Computed values

Task: estimate the r2SCAN shifted to the HSE06 gap result for monoclinic NaAg5F8 (space group C2).
Answer: direct absorption at 589 nm 43 per μm

Q: What does r2SCAN with HSE06 band edges give for Mo replacing vanadium in scheelite-type yttrium vanadate (space group I41/a) (Δμ at the growth limit of lowest defect ΔH_f) (remark: further charges may be stable)?
A: The formation energy with Fermi level at valence band top (charge +1) is -3.29 eV and the formation energy with Fermi level at valence band top (charge 0) is 0.21 eV.